| Compound | Theory | Result |
|---|---|---|
| In4As2PSb at +0.6% strain | VASP (mBJ) | log10 of the direct electron-electron-hole Auger recombination coefficient -26.80 cm⁶/s; log₁₀ C_p (direct Auger) -27.12 cm⁶/s; height of the lowest side valley (X or L) 0.820 eV |
| InSb (strain: +0.4%) | golden rule with model ε(q) on k·p from HSE with spin-orbit coupling, exact exchange interpolated by composition | log10 of the direct electron-electron-hole Auger recombination coefficient -25.51 cm⁶/s |
| In2PSb at −2% strain | golden rule with model ε(q) on k·p from HSE with spin-orbit coupling, exact exchange interpolated by composition | log10 of the direct electron-electron-hole Auger recombination coefficient -26.64 cm⁶/s; log₁₀ C_p (direct Auger) -26.15 cm⁶/s |
| GaIn3As4 at +1.3% strain | golden rule with model ε(q) on k·p from HSE with spin-orbit coupling, exact exchange interpolated by composition | log10 of the direct electron-electron-hole Auger recombination coefficient -27.21 cm⁶/s; log₁₀ C_p (direct Auger) -27.62 cm⁶/s |
| GaIn₃As₃Sb (strain: −1.2%) | golden rule with model ε(q) on k·p from HSE with spin-orbit coupling, exact exchange interpolated by composition | log10 of the direct electron-electron-hole Auger recombination coefficient -26.36 cm⁶/s; log₁₀ C_p (direct Auger) -26.26 cm⁶/s |
| AlIn3Sb4 at +1.4% strain | golden rule with model ε(q) on k·p from HSE with spin-orbit coupling, exact exchange interpolated by composition | log10 of the direct electron-electron-hole Auger recombination coefficient -29.03 cm⁶/s; log₁₀ C_p (direct Auger) -29.34 cm⁶/s |
| structure with chemical formula GaSb | VASP (mBJ) | log10 of the direct electron-electron-hole Auger recombination coefficient -30.16 cm⁶/s; log₁₀ C_p (direct Auger) -28.58 cm⁶/s; height of the lowest side valley (X or L) 0.156 eV |
| AlIn₃As₄ (strain: −1%) | VASP (HSE06, coarse mesh) | log10 of the direct electron-electron-hole Auger recombination coefficient -28.25 cm⁶/s; height of the lowest side valley (X or L) 0.767 eV |